B solute at the Σ13 (431)/[1̄11] symmetrical tilt grain boundary of bcc Mo, one solute atom per 1.01 nm² by RPBE (remark: the same calculation in r2SCAN missed its lab check) → impurity segregation energy at the preferred site with respect to an interstitial position in bulk Mo (negative = exothermic) -2.35 eV